With rVV10, we obtain for ZrSnSe4 (P2/m, No. 10) (remark: doubtful: it includes the strain energy of another functional's geometry) a formation energy from the elements of -0.73 eV/atom. Calculations on Ta3CN2 (Amm2, No. 38) with PBEsol yield a cell parameter a of 2.912 Å, a cell length b of 9.153 Å, a lattice constant c of 5.170 Å, a volumetric mass density of 14.05 g/cm³, a mean nearest-neighbour distance of 2.087 Å and a minimum nearest-neighbour distance of 2.037 Å. With r2SCAN, we obtain for a neutral indium vacancy (VIn) in Ag6InSn (P4/mmm, No. 123) (32-atom supercell) (remark: doubtful) a mean density of states in a window of roughly ±0.4 eV centred on E_F of 0.266 states/eV per atom. Calculations on Ga3Al2PSb4 (Cm) with PET-OMat-S (machine-learned potential) yield a volume per atom of 28.1 Å^3/atom. With PBE, we obtain for the (0001) surface of Sr3CrN3 (P63/m) (10.5 Å film) (remark: doubtful) an electron affinity (EA) of 2.28 eV. With r2SCAN, we obtain for PrH3O3 (P63/m, No. 176) a maximum atom-resolved spin moment of 1.840 μB. With PBE, we obtain for the (11-20) surface of BiYO3 (P3m1, No. 156) (thickness t = 7.5 Å) a surface energy of 0.42 J/m². With rev-vdW-DF2, we obtain for carbon on the nitrogen site (CN) (next to 3 Sb) in SbBN2 (P-3m1, No. 164) (substitution level 1/16) a cell parameter a of 2.859 Å, a lattice constant c of 15.80 Å, an average bond length at the dopant site (3 nearest neighbors) of 2.116 Å and a change in average atomic volume of -0.407 %. Calculations on TaSi2 (I4/mmm, No. 139) with PBE yield a mean density of states in a window of roughly ±0.2 eV centred on E_F of 0.283 states/eV per atom. With r2SCAN, we obtain for the (110) surface of LaSO (Cmce, No. 64) (thickness t = 13.4 Å) an IP of 3.70 eV. Calculations on Ru2CoPtAl4 (P4/mmm, No. 123) with PBEsol yield a mean density of states in a window of roughly ±0.2 eV centred on E_F of 0.423 states/eV per atom, a G_VRH of 110.3 GPa, an E_VRH of 281.4 GPa, an elastic constant C11 of 323.9 GPa, an elastic constant C12 of 154.4 GPa and an elastic constant C13 of 140.6 GPa. Calculations on TiNiSi2 (Pmn21) with PBE yield a mean density of states in a window of roughly ±0.2 eV centred on E_F of 0.379 states/eV per atom. Calculations on the (001) surface of Zr2AlN3 (I4/mmm, No. 139) (thickness t = 20.0 Å) with r2SCAN (remark: doubtful: it includes the strain energy of another functional's geometry) yield a surface energy of 1.70 J/m². Calculations on Mg6Sb3As (Cm, No. 8) with r2SCAN yield a volume per atom of 25.0 Å^3/atom. With PBE, we obtain for a sheet of B3PN2 an average in-plane Young's modulus of the sheet of 207.8 N/m. With BLYP, we obtain for a neutral magnesium vacancy (VMg) in MgZn2O3 (P63mc, No. 186) (48-atom supercell) a total magnetic moment per cell of 1.957 μB and a maximum atom-resolved spin moment of 0.462 μB.